Computed values

| formula | space group | theory | remark | result |
|---|---|---|---|---|
| NbVSb$_{4}$ | Cm | r2SCAN meta-GGA | The state that began with all its spins parallel has lost its moments, and lies 1.0 meV per spin above this order in r2SCAN, which is far less than parallel spins do in the model. So its spins don't follow the model, and none of these values can be relied on | Θ$_{CW}$ -149 K |
| Ti4Mn3Ga | P4/mmm | r2SCAN meta-GGA | - | elastic modulus c$_{44}$ 71.8 GPa |